DFT results

crystal	symmetry	functional	long-time d-shell moment in the paramagnet (maximum over sites) [μB]	largest instantaneous d-shell magnetic moment [μB]
In2Mn3VC2	P3m1	PBEsol+DMFT	2.018	2.665